Calculations on an O atom (bonded to 1 In, 1 Ga and 2 Zn; 3.98 Å from the defect) at interstitial H (charge +1; as a hydroxyl; nearest metals Zn at 2.4 Å, Zn at 2.6 Å, In at 2.7 Å, Ga at 3.0 Å and In at 3.0 Å) in a-InGaZnO₄ (cooling rate 270 K/ps) with HSE06 on r2SCAN geometries (remark: such values missed their lab check; a learned potential made the glass; includes a lasting rearrangement of the glass) yield a quadrupole coupling C_Q of ¹⁷O of 3.94 MHz.